First-principles data

Compound, Space group, System, Method, Remark, Theoretical band-gap energy [eV]
MoCoNi2Si5, Imm2, "(100) surface, 7.6 Å film", HSE, -, 0.00
Mg2ZnO3 (magnesium zinc oxide), Cmmm, "(010) facet, 12.7 Å film", HSE, -, 3.18
Sc2MnNiO6 (scandium manganese nickel oxide), P21/c, -, PBEsol+U, not the ground state, 1.98
La2ScGe2 (lanthanum scandium germanide), P4/mbm, -, HISS+SOC, -, 0.00